[HSE06] alpha-aluminium oxide in R-3c, Zn-C pair (Zn(Al)–C(O)), in its lowest form at each charge (remark: not checked against measurements): relaxation volume in charge state -1 with the Fermi level at the valence band maximum = 10.8 Å³, relaxation volume of the defect with charge -1, electron chemical potential at the CBM = 2.5 Å³
[r2SCAN] 4H-carborundum, F-C pair (F(i)–C(i)), in its lowest form at each charge (remark: the spin is unsure; not checked against measurements): relaxation volume in charge state -1 with the Fermi level at the valence band maximum = 17.8 Å³, relaxation volume of the defect with charge -1, electron chemical potential at the CBM = 17.4 Å³, dE_f/dε_∥ ((001) biaxial strain, tension positive, charge state -1, EF = E_VBM) = -476 meV/%, strain derivative of the defect formation energy for uniaxial stress along [100] (tensile strain positive), charge state -1, EF at the VBM, minimum over defect orientations = -295 meV/%, formation energy change per unit tensile strain under [100] uniaxial stress, highest value over orientations, q = -1, EF at the valence band maximum = -139 meV/%
[DD-r²SCAN] w-aluminium nitride, Zn-Y pair (Zn(Al)–Y(Al)), in its lowest form at each charge (remark: not checked against measurements): relaxation volume in charge state +1 with the Fermi level at the valence band maximum = 16.4 Å³, relaxation volume of the defect with charge +1, electron chemical potential at the CBM = 23.4 Å³, dE_f/dε_∥ ((001) biaxial strain, tension positive, charge state +1, EF = E_VBM) = -311 meV/%, strain derivative of the defect formation energy for uniaxial stress along [100] (tensile strain positive), charge state +1, EF at the VBM, minimum over defect orientations = -137 meV/%, formation energy change per unit tensile strain under [100] uniaxial stress, highest value over orientations, q = +1, EF at the valence band maximum = -80 meV/%
[r2SCAN] wurtzite gallium mononitride in P63mc, Zn-Cd pair (Zn(Ga)–Cd(Ga)), in its lowest form at each charge (remark: not checked against measurements): V_rel (q = 0) = 9.2 Å³, dE_f/dε for biaxial strain in the (001) plane, tension positive, q = 0 = -104 meV/%, strain derivative of the defect formation energy for uniaxial stress along [100] (tensile strain positive), charge state 0, minimum over defect orientations = -42 meV/%, strain derivative of the defect formation energy for uniaxial stress along [100] (tensile strain positive), charge state 0, maximum over defect orientations = -27 meV/%